| Compound | Symmetry | Functional | Result |
|---|---|---|---|
| cubic Sr$_6$Mg$_{19}$Al$_4$ | No. 216 | r²SCAN | volume 26.8 Å³ per atom |
| monoclinic Ce$_2$Pt$_6$Ga | No. 12 | r²SCAN | volume 18.7 Å³ per atom |
| rhombohedral Mn$_4$AlN$_5$ | No. 166 | r²SCAN | density 5.82 g/cm³; energy above competing phases 79 meV/atom; cohesive energy 4.76 eV/atom; states at Fermi level 0.29 per eV per atom |
| Bi12RhTa2TcO28 | P1 | HSE06 | computed band gap 1.26 eV |